Computed values

amorphous In-Zn oxide (In:Zn = 1:5), O atom (bonded to 4 Zn; to 5 Zn without the defect; 3.04 Å from the defect) at an O vacancy holding one H (charge -1; as H on metal; the missing O was bonded to 4 Zn; nearest metals Zn at 1.8 Å, Zn at 1.9 Å, Zn at 2.2 Å, Zn at 2.8 Å and Zn at 3.4 Å)
functional: r2SCAN
remark: not checked against measurements; a learned potential made the glass; it may ionize in a larger cell; metals trap two of the electrons, and in HSE06 such forms are almost never as stable as charge +1; without the cell's charged background, about 0.2 eV higher per unit of positive charge; with the core hole its sign may differ
initial-state O 1s core-level binding energy shift relative to the O average in the defect-free film: 0.67 eV
O 1s BE shift (initial state only, same atom, defective minus pristine): 0.08 eV

low-density amorphous structure of InGaZnO4 at 5.24 grams per cubic centimetre, O atom (bonded to 1 In, 1 Ga and 1 Zn; 3.02 Å from the defect) at an O vacancy (charge +2; the missing O was bonded to 2 In and 1 Ga; nearest metals In at 2.4 Å, Ga at 2.5 Å, In at 2.6 Å, Ga at 3.2 Å and In at 3.4 Å)
functional: r2SCAN
remark: not checked against measurements; a learned potential made the glass; without the cell's charged background, about 0.2 eV higher per unit of positive charge; with the core hole its sign may differ
initial-state O 1s core-level binding energy shift relative to the O average in the defect-free film: 0.68 eV
O 1s BE shift (initial state only, same atom, defective minus pristine): 0.81 eV

amorphous Ga-Zn oxide (Ga:Zn = 1:5), O atom (bonded to 4 Zn; 3.01 Å from the defect) at an O vacancy (charge 0; the missing O was bonded to 2 Ga and 1 Zn; nearest metals Ga at 1.4 Å, Ga at 1.6 Å, Zn at 1.7 Å, Zn at 3.3 Å and Zn at 3.4 Å)
functional: r2SCAN
remark: not checked against measurements; a learned potential made the glass; with the core hole its sign may differ
initial-state O 1s core-level binding energy shift relative to the O average in the defect-free film: 0.17 eV
O 1s BE shift (initial state only, same atom, defective minus pristine): 0.07 eV

amorphous indium gallium zinc oxide with an atomic ratio of In:Ga:Zn = 2:1:2, O atom (bonded to 1 In and 2 Zn; 3.18 Å from the defect) at an O vacancy (charge 0; the missing O was bonded to 2 In and 2 Zn; nearest metals Zn at 1.8 Å, In at 1.9 Å, Zn at 2.2 Å, In at 2.5 Å and In at 2.9 Å)
functional: r2SCAN
remark: not checked against measurements; a learned potential made the glass; it may ionize in a larger cell; with the core hole its sign may differ
initial-state O 1s core-level binding energy shift relative to the O average in the defect-free film: -0.34 eV
O 1s BE shift (initial state only, same atom, defective minus pristine): 0.06 eV

a-Ga2O3, O atom (bonded to 3 Ga; 2.85 Å from the defect) at an O vacancy holding two H (charge 0; as two H on metals; the missing O was bonded to 3 Ga; nearest metals Ga at 1.6 Å, Ga at 1.8 Å, Ga at 2.7 Å, Ga at 2.8 Å and Ga at 3.4 Å)
functional: r2SCAN
remark: not checked against measurements; a learned potential made the glass; with the core hole its sign may differ
initial-state O 1s core-level binding energy shift relative to the O average in the defect-free film: 0.00 eV
O 1s BE shift (initial state only, same atom, defective minus pristine): 0.17 eV

amorphous Ga-Zn mixed oxide with a molar Ga-to-Zn ratio of 1:2, O atom (bonded to 3 Ga; 3.90 Å from the defect) at an O vacancy holding two H (charge +2; as one H on metal and a hydroxyl; the missing O was bonded to 1 Ga and 3 Zn; nearest metals Ga at 1.9 Å, Zn at 1.9 Å, Zn at 2.1 Å, Zn at 2.8 Å and Zn at 3.3 Å)
functional: r2SCAN
remark: not checked against measurements; a learned potential made the glass; without the cell's charged background, about 0.2 eV higher per unit of positive charge; with the core hole its sign may differ
initial-state O 1s core-level binding energy shift relative to the O average in the defect-free film: 0.34 eV
O 1s BE shift (initial state only, same atom, defective minus pristine): -0.09 eV

amorphous In-Ga-Zn oxide (In:Ga:Zn = 3:1:2), O atom (bonded to 1 Ga and 2 Zn; 2.82 Å from the defect) at an O vacancy holding two H (charge 0; as two H on metals; the missing O was bonded to 2 In, 1 Ga and 1 Zn; nearest metals In at 2.1 Å, In at 2.1 Å, Ga at 2.3 Å, Zn at 2.8 Å and Ga at 3.3 Å)
functional: r2SCAN
remark: not checked against measurements; a learned potential made the glass; includes a lasting rearrangement of the glass; with the core hole its sign may differ
initial-state O 1s core-level binding energy shift relative to the O average in the defect-free film: -0.30 eV
O 1s BE shift (initial state only, same atom, defective minus pristine): 0.38 eV

amorphous indium gallium zinc oxide with an atomic ratio of In:Ga:Zn = 1:2:1, O atom (bonded to 1 In and 2 Ga; 2.96 Å from the defect) at an O vacancy holding two H (charge 0; as two H on metals; the missing O was bonded to 1 In, 2 Ga and 1 Zn; nearest metals Zn at 1.9 Å, Ga at 2.0 Å, In at 2.2 Å, Ga at 3.0 Å and Ga at 3.2 Å)
functional: r2SCAN
remark: not checked against measurements; a learned potential made the glass; includes a lasting rearrangement of the glass; with the core hole its sign may differ
initial-state O 1s core-level binding energy shift relative to the O average in the defect-free film: -0.01 eV
O 1s BE shift (initial state only, same atom, defective minus pristine): -0.17 eV

amorphous In-Zn mixed oxide with a molar In-to-Zn ratio of 1:3, O atom (bonded to 1 In and 3 Zn; 3.49 Å from the defect) at an O vacancy (charge +2; the missing O was bonded to 2 In and 2 Zn; nearest metals Zn at 1.8 Å, Zn at 2.4 Å, In at 2.6 Å, Zn at 2.6 Å and In at 2.7 Å)
functional: r2SCAN
remark: not checked against measurements; a learned potential made the glass; without the cell's charged background, about 0.2 eV higher per unit of positive charge; with the core hole its sign may differ
initial-state O 1s core-level binding energy shift relative to the O average in the defect-free film: 0.07 eV
O 1s BE shift (initial state only, same atom, defective minus pristine): 0.17 eV

amorphous indium gallium zinc oxide with an atomic ratio of In:Ga:Zn = 2:2:1, O atom (bonded to 2 In and 2 Ga; 2.44 Å from the defect) at interstitial H (charge +1; as a hydroxyl; nearest metals Ga at 2.3 Å, Ga at 2.4 Å, Ga at 2.6 Å, Zn at 2.7 Å and In at 2.7 Å)
functional: r2SCAN
remark: not checked against measurements; a learned potential made the glass; without the cell's charged background, about 0.2 eV higher per unit of positive charge; with the core hole its sign may differ
initial-state O 1s core-level binding energy shift relative to the O average in the defect-free film: 0.53 eV
O 1s BE shift (initial state only, same atom, defective minus pristine): -0.04 eV

amorphous indium gallium zinc oxide with an atomic ratio of In:Ga:Zn = 2:1:1, O atom (bonded to 1 In, 1 Ga and 1 Zn; 3.97 Å from the defect) at an O vacancy holding one H (charge +1; as H on metal; the missing O was bonded to 1 Ga and 2 Zn; nearest metals Ga at 1.9 Å, Zn at 2.0 Å, Zn at 2.8 Å, Zn at 3.0 Å and Zn at 3.3 Å)
functional: r2SCAN
remark: not checked against measurements; a learned potential made the glass; without the cell's charged background, about 0.2 eV higher per unit of positive charge; with the core hole its sign may differ
initial-state O 1s core-level binding energy shift relative to the O average in the defect-free film: -0.39 eV
O 1s BE shift (initial state only, same atom, defective minus pristine): -0.27 eV

amorphous indium gallium zinc oxide with an atomic ratio of In:Ga:Zn = 1:4:1, O atom (neighbours Ga at 1.86 Å (which has 4 O), Ga at 2.02 Å (6 O), Ga at 2.13 Å (5 O), Ga at 2.20 Å (4 O); 2.82 Å from the defect) at an O vacancy holding two H (charge 0; as two H on metals; the missing O was bonded to 1 In and 2 Ga; nearest metals Ga at 2.1 Å, Ga at 2.4 Å, In at 2.5 Å, Ga at 2.9 Å and Ga at 3.3 Å)
functional: r2SCAN
remark: not checked against measurements; a learned potential made the glass; with the core hole its sign may differ
initial-state O 1s core-level binding energy shift relative to the O average in the defect-free film: 0.05 eV
O 1s BE shift (initial state only, same atom, defective minus pristine): 0.58 eV